PBEsol predicts that silver gold lead oxide (AgAuPbO<sub>2</sub>) in C2/c, #15 has a hole effective mass (harmonic mean over directions) of 0.510 mₑ, a Voigt–Reuss–Hill shear modulus of 14.81 GPa, a VRH-averaged elastic modulus E of 40.73 GPa, a Voigt-Reuss-Hill Poisson ratio ν<sub>VRH</sub> of 0.375, a polycrystalline longitudinal elastic wave velocity v<sub>l</sub> of 2.657 km/s and a shear sound speed (polycrystalline) of 1.188 km/s.
PBEsol gives SrMgO2 in P3121 a hole effective mass (harmonic mean over directions) of 3.229 mₑ, a Voigt–Reuss–Hill shear modulus of 38.94 GPa, a VRH-averaged elastic modulus E of 102.4 GPa, an elastic stiffness constant C<sub>11</sub> of 154.0 GPa and an elastic stiffness constant C<sub>12</sub> of 78.91 GPa.